DFT results

A Si dangling bond (backed by two Si and one Ge, a model of the Pb1 centre) near the interface of SiO2 on Si0.75Ge0.25(001) strained to Si (1.0 Å into the Si0.75Ge0.25 from interface 1, total charge 0, reaction: Si-H + HF → Si-F + H2) was studied in r²SCAN + transition-state theory with a kT/h prefactor (remark: one path at one site in one model; the products have a lower arrangement; not checked against measurements), where its log10(k_reverse [s⁻¹]) at 125 °C, incl. ZPE equals -5.7 and its log10(k_reverse [s⁻¹]) at 400 °C, incl. ZPE equals 2.1.
Within RPBE + transition-state theory with a kT/h prefactor, a Si dangling bond backed by two O and one Si near the SiO2/Si(001) interface (model 2) (0.9 Å into the amorphous SiO2 from interface 1, total charge 0, reaction: Si• + H2O → Si-OH + H) (remark: one path at one site in one model; the bonds that change differ from those named; not checked against measurements) is found to have a log10(k_reverse [s⁻¹]) at 125 °C, incl. ZPE of 7.6 and a log10(k_reverse [s⁻¹]) at 400 °C, incl. ZPE of 10.0.